Al₅InLa₅ (#187)
functional: DFT (r2SCAN)
ε1 at 633 nm: -2.4
ε″(633 nm): 25

Sn₃ZnSr₂ (#8)
functional: DFT (r2SCAN)
ε1 at 633 nm: 8.9
ε″(633 nm): 18

NiZr₂GeSi (#12)
functional: DFT (r2SCAN)
ε1 at 633 nm: 3.9
ε″(633 nm): 20

IrCa₂ (#12)
functional: DFT (r2SCAN)
ε1 at 633 nm: 1.2
ε″(633 nm): 13